{"compound": "cubic diamond (C)", "system": "Ag at a substitutional site (AgC), charge +1, spin 1, about C3v symmetry, nucleus: C with 4 C at 1.51 to 1.56 Å and 1 Ag at 2.50 Å, 1.51 Å from the atom with the most spin, mean of 3 alike", "method": "PBEsol on HSE06 geometries", "isotropic ¹³C hyperfine coupling constant [MHz]": -5.52, "dipolar ¹³C hyperfine coupling constant T (A∥ = a_iso + 2T) [MHz]": 0.62, "net unpaired spin inside the atomic Voronoi polyhedron [electrons]": 0.003}
{"compound": "otherwise clean Si0.5Ge0.5(001)-2×1, strained to the lattice of Si (−2.0%)", "system": "reaction CH2* → CH* + H* (decomposition of an adsorbed fragment; the group's H moves to a surface Si atom that is two bonds from its site) bridging the two atoms of one dimer (Si and Si), 2.36 nm² cell", "method": "transition-state theory on rev-vdW-DF2//r2SCAN+rVV10", "remark": "r2SCAN+rVV10 missed its lab check on barriers; one random arrangement of the alloy", "log10 of k in 1/s for the activated step at a temperature of 400 °C": -0.4, "log10 of k in 1/s for the activated step at a temperature of 600 °C": 2.7, "log10 of k in 1/s for the activated step at a temperature of 800 °C": 4.7, "log10 of k in 1/s for the activated step at a temperature of 1000 °C": 6.1}
{"compound": "wurtzite GaN", "space_group": "P63mc", "system": "Cd on Ga's site next to Fe on Ga's site, in its lowest form at each charge", "method": "DFT-HSE06", "remark": "the spin is unsure; its two charges lie on unlike sites or axes; a charge isn't stable at this strain; not checked against measurements", "defect level E(+1/0) − Ev, (001) biaxial strain of -2% [eV]": -0.005}
{"compound": "amorphous Ga-Zn oxide (Ga:Zn = 1:2)", "system": "Ga atom (bonded to 5 O at 1.88 to 2.01 Å), defect-free, quenched sample 3", "method": "LAK on r2SCAN geometries", "remark": "such values missed their lab check; a learned potential made the glass", "⁷¹Ga quadrupolar coupling constant C_Q [MHz]": 5.5}